| Crystal | Symmetry | expt. | Functional | Result |
|---|---|---|---|---|
| VCu2 | P6/mmm | - | r2SCAN | cell parameter a 4.152 Å; c-axis lattice parameter 2.400 Å; D_calc 8.251 g/cm3; average nearest-neighbor distance ⟨dNN⟩ 2.398 Å; minimum distance between any two atoms 2.397 Å |
| Pd12CuSb3 | P4/mmm | - | r2SCAN | cell parameter a 3.993 Å; c-axis lattice parameter 15.79 Å |
| chalcopyrite zinc silicon diarsenide | - | a = 5.61, c = 10.88 Å (chalcopyrite, 298 K) | r2SCAN | cell parameter a 5.610 Å; c-axis lattice parameter 10.91 Å |
| ScZr2Bi | Cmcm | - | r2SCAN | cell parameter a 4.312 Å; unit cell dimension b 20.96 Å; c-axis lattice parameter 4.318 Å; D_calc 7.427 g/cm3; average nearest-neighbor distance ⟨dNN⟩ 3.013 Å; minimum distance between any two atoms 2.975 Å |